When inverse spinel cadmium indium oxide (Imma) ((001) biaxial strain, ε = -0.75%) is calculated with DFT-PBEsol, the unit cell dimension a is 6.329 Å, the unit-cell parameter b is 6.527 Å, the unit cell dimension c is 9.329 Å, the calculated density is 6.999 g/cc, the mean nearest-neighbour distance is 2.119 Å and the minimum distance from Cd to its nearest neighbors is 2.266 Å. In the lab, unstrained CdIn2O4 (spinel, Fd-3m) shows a density of 6.92 g/cm³ (powder).

When Cu3Al2 (R-3m) is calculated with DFT-PBEsol, the electronic density of states near the Fermi level (within about 0.2 eV) is 0.293 states/eV per atom.